Simulation summary

We ran r2SCAN with semicore states on an O atom (bonded to 2 In and 1 Ga at 1.82 to 2.24 Å) in low-density a-InGaZnO4 model with ρ = 5.24 g·cm⁻³ (defect-free, melt-quenched sample 4) (remark: such values missed their lab check; a learned potential made the glass) and found that its quadrupole coupling C_Q of ¹⁷O is 5.31 MHz.